DFT results

PbBe2Ge2 [No. 129] by PBEsol+D3 (remark: doubtful) => density of states within about 0.2 eV of the Fermi energy 0.224 states/eV per atom
Mn3WP2As2 [No. 6] by DFT (PBEsol) => density of states within about 0.2 eV of the Fermi energy 0.519 states/eV per atom, spin polarisation in the vicinity of the Fermi level -21.99 %, highest spin magnetic moment among all atomic sites 1.927 μB
B2 ScAg [Pm-3m] by DFT-LDA => density of states within about 0.2 eV of the Fermi energy 0.877 states/eV per atom, average electron speed at the Fermi level 4.236 10⁵ m/s
MoTaS4 [P-6m2] by rev-vdW-DF2 => density of states within about 0.2 eV of the Fermi energy 0.395 states/eV per atom
MoN [No. 194] by PBE+SOC => density of states within about 0.2 eV of the Fermi energy 0.365 states/eV per atom
rocksalt ZrAs, (001) in-plane biaxial strain of +1% by DFT (PBE) => density of states within about 0.2 eV of the Fermi energy 0.530 states/eV per atom, average electron speed at the Fermi level 7.006 10⁵ m/s, avg. in-plane stress (+ = tension) 2.867 GPa
NaLiSn4As4 [P2/m], -1.6% biaxial strain in the (001) plane by r2SCAN meta-GGA => density of states within about 0.2 eV of the Fermi energy 0.249 states/eV per atom, E_strain 4.984 meV per atom, avg. in-plane stress (+ = tension) -2.076 GPa
Ge2VSbSe5 [No. 156] by DFT-LDA => density of states within about 0.2 eV of the Fermi energy 0.370 states/eV per atom, spin polarisation in the vicinity of the Fermi level 95.14 %, highest spin magnetic moment among all atomic sites 2.351 μB
Mg6PdSb [No. 38] by r2SCAN meta-GGA => density of states within about 0.2 eV of the Fermi energy 0.408 states/eV per atom
ZrVTi2Si4 [No. 47] by DFT (PBEsol) => density of states within about 0.2 eV of the Fermi energy 0.651 states/eV per atom
Ge2SiC [No. 115], (001) in-plane biaxial strain of +2% by GFN1-xTB (tight binding) => density of states within about 0.2 eV of the Fermi energy 0.083 states/eV per atom, E_strain 6.753 meV per atom, avg. in-plane stress (+ = tension) 2.965 GPa
LiMg2Ag [Fm-3m] by PW91 => density of states within about 0.2 eV of the Fermi energy 0.344 states/eV per atom, average electron speed at the Fermi level 10.35 10⁵ m/s